Simulation summary

Task: estimate the WC result for Zn3S2Se (I-4m2) (-1.5% biaxial strain in the (001) plane).
Answer: average electron effective mass 0.14 m_e

Q: What does HSE06 hybrid DFT give for yttrium aluminum indium nitride (YAl3In2N6) (P3m1, No. 156) (lattice fixed to that of YAl3Ga2N6)?
A: The calculated E_gap is 2.1 eV.

Task: estimate the DFT (PBE) result for rubidium lead tin chloride (Rb2PbSnCl6) (P4/mmm, No. 123).
Answer: calculated E_gap 1.4 eV

Q: What does DFT (PBE) give for rubidium tungsten chloride (Rb2WCl6) (Fm-3m, No. 225)?
A: The mass per unit volume is 3.555 g cm⁻³, the mean NN distance is 2.658 Å, the lattice constant a is 10.20 Å and the first-shell ⟨d⟩ at the Cl site is 2.387 Å.
In experiments on it, a = 10 Å (K2PtCl6 type, X-ray powder diffraction).